First-principles data

Q: What does r2SCAN on r2SCAN+rVV10 geometries give for a surface Hf atom (bonded to 5 O, and to F of the adsorbate; 1.2 Å below the adsorbate-free surface's top heavy atom) beside reacted MoF6 (split into F5MoO (with O from the slab, on Hf) and F (on Hf)) on hydroxylated (001) surface of monoclinic HfO2 with 7.6 bridging OH groups per nm² (θ = 0.95 nm⁻²) (remark: other products may be lower)?
A: The Bader charge of Hf (ground state) is 2.66 e and the Bader charge of Hf (with the core hole, counting its charge) is 2.81 e.